First-principles data

CaLaNi2As2 (P-3m1) was studied in vdW-DF-C09, where its electronic density of states near the Fermi level (within about 0.2 eV) equals 0.510 states/eV per atom. Within HSE03, Zr4GaGeC2 (P-6m2) (on the lattice of Zr4GaSnC2) is found to have an electronic density of states near the Fermi level (within about 0.2 eV) of 0.310 states/eV per atom. InGa₂Sn (Fm3̄m) was studied in WC (remark: doubtful), where its electronic density of states near the Fermi level (within about 0.2 eV) equals 0.381 states/eV per atom. B2 RhAl (Pm-3m) was studied in r2SCAN+SOC, where its electronic density of states near the Fermi level (within about 0.2 eV) equals 0.249 states/eV per atom.